{"compound": "stannite CZTSe", "system": "neutral Cu vacancy, relative to the pure elements, supercell of 32 atoms", "method": "MACE-MPA-0 (machine-learned potential)", "formation enthalpy [eV]": 0.39}
{"compound": "epsilon-gallium selenide", "system": "freestanding sheet, 1 ML", "method": "PBE+D3(BJ)", "conduction band minimum below the vacuum level [eV]": 3.80, "expt.": "GaSe (phase not stated): electron affinity = 3.35 eV"}